## InGaZnO4 quenched into the amorphous state at 3 K ps⁻¹, O atom (neighbours Ga at 1.86 Å (which has 4 O), Zn at 1.98 Å (5 O), Ga at 2.09 Å (6 O), In at 2.39 Å (3 O); 3.49 Å from the defect) at an O vacancy (charge 0; the missing O was bonded to 1 In, 1 Ga and 2 Zn; nearest metals In at 1.5 Å, Ga at 1.8 Å, Zn at 2.2 Å, Zn at 2.7 Å and Ga at 3.5 Å)
r2SCAN ΔSCF results
remark: not checked against measurements; a learned potential made the glass; includes a lasting rearrangement of the glass
O 1s chemical shift in binding energy, referenced to the average of all O sites in the defect-free film: 0.13 eV